With r2SCAN+rVV10, we obtain for Na<sub>2</sub>CuAuO<sub>4</sub> (P2/c, #13) a magnetic moment of 0.00 μ_B/atom.
Calculations on LaTaO4 (P2/c) with DFT-r2SCAN yield a calculated band gap of 4.44 eV.
With DFT-PBE, we obtain for Bi<sub>2</sub>OS<sub>2</sub> (P4/nmm, #129) a formation energy of -0.66 eV atom⁻¹.
With r2SCAN+rVV10, we obtain for LiCuS (P4/nmm, #129) a formation energy of -0.63 eV atom⁻¹.
Calculations on Re2RuB2 (P63/mmc) with DFT-r2SCAN yield a calculated band gap of 0.00 eV.
With DFT-PBE, we obtain for B27 FeB a formation energy of -0.38 eV atom⁻¹. In the lab, it shows a formation enthalpy of -17 kcal/mol (298 K).
With HSEsol, we obtain for defect chalcopyrite CdIn<sub>2</sub>Te<sub>4</sub> a formation energy of -0.47 eV atom⁻¹.
Calculations on NaYF4 (I41/amd) with DFT-PBE yield a calculated band gap of 6.96 eV.
With DFT-PBE, we obtain for Ti<sub>5</sub>Mo<sub>5</sub>Ge<sub>2</sub>B<sub>4</sub> (Cm, #8) an atomic volume of 13.2 A^3/atom.
Calculations on CaMg<sub>2</sub>Si<sub>2</sub> (P4/mmm, #123) (no spin) with DFT-r2SCAN yield an incompressibility of 59 GPa.
Calculations on RbNi3BiS2 (R-3m) with r2SCAN+rVV10 (remark: the magnetic order is undecided) yield a largest local moment of 0.38 μ_B, a saturation magnetization of 0.09 T, a magnitude of the spin polarization at the Fermi level of 27 % and an energy of the lowest non-ferromagnetic order relative to the ferromagnetic state of 0.0 meV per magnetic atom.
Calculations on K<sub>2</sub>Mo<sub>5</sub>O<sub>15</sub> (C2/m, #12) with r2SCAN+rVV10 yield an incompressibility of 63 GPa.
With DFT-r2SCAN, we obtain for Fe3B2 (Immm) a theoretical density of 7.01 g/cm^3, a formation energy with respect to competing phases of 85 meV per atom, a cohesive energy of 5.44 eV atom⁻¹ and a D(E<sub>F</sub>) of 0.48 per eV per atom.
Calculations on Cu<sub>3</sub>InSnSe<sub>5</sub> (Cm, #8) with r2SCAN+rVV10 yield a magnetic moment of 0.00 μ_B/atom.
Calculations on Co<sub>3</sub>(C<sub>2</sub>O<sub>4</sub>)(SeO<sub>3</sub>)<sub>2</sub> (C2/m, #12) with r2SCAN+U yield a magnetic moment of 0.00 μ_B/atom.
Calculations on NaIr<sub>2</sub>Si<sub>2</sub> (I4/mmm, #139) (no spin) with DFT-r2SCAN yield a calculated band gap of 0.00 eV.